First-principles data

With PET-OMat-S (machine-learned potential), we obtain for Rb4RuS4 in P-43m a volume per atom of 34 Å3/atom.

Calculations on CoPdGe2 in Pmn21 (-1.5% uniaxial strain along [100]) with PW91 yield a volume per atom of 15 Å3/atom.

With DFT-PBEsol, we obtain for MnCoPdNi in Pmm2 (+3% biaxial strain in the (001) plane) a volume per atom of 13 Å3/atom.

Calculations on cubic Na3Bi with DFT-r2SCAN (remark: without LO-TO splitting) yield a top zone-centre optical mode of 162 cm⁻¹.

Calculations on YPd3B in Pm-3m with PET-OMat-S (machine-learned potential) yield a volume per atom of 16 Å3/atom.

With r²SCAN+rVV10, we obtain for ordered Mg0.375Cd0.625Se0.25Te0.75 in R3m a calculated lowest direct band-gap energy E_dir of 1.100 eV.

Calculations on SrAgCrF6 in P-31c with DFT-r2SCAN yield a largest single-site spin moment (m_max) of 2.870 μB.

With revPBE, we obtain for KLaHf2S6 in P4/mmm an E_form of -1.5 eV/atom.